{"formula": "Ru2ZnSi", "sg": "P4/mmm, #123", "case": "(110)-oriented surface, 6.2 Å thin film", "xc": "DFT (PBE)", "DOS near EF (about ±0.2 eV) [states/eV per atom]": 1.030}
{"formula": "Cu2Al3", "sg": "I4/mmm, #139", "xc": "r2SCAN meta-GGA", "DOS near EF (about ±0.2 eV) [states/eV per atom]": 0.321}